First-principles data

Al_Si in an amorphous HfO2/amorphous SiO2 stack between TiN(001) electrodes with 1.7 excess O per nm², 9.9 Å from the electrode's outer plane at interface 2 (with the amorphous SiO2) and 0.9 Å from the boundary between the oxides, in the amorphous SiO2, at a site bonded to 4 O, 8.6×10¹³ per cm² by LAK (remark: one site in one model; includes a wider rearrangement of the stack; a lone defect's would differ; not checked against measurements) -> formation energy at the electrode's Fermi level (against fcc Al and Si) -2.33 eV